Computed values

- isolated neutral Fe–Cu diatomic system, lowest state found, E(AB) − E(A) − E(B): scalar-relativistic MP2 (remark: not checked against measurements; less sure, as one determinant describes the pair poorly) interaction energy (1 Å apart) 75.20 eV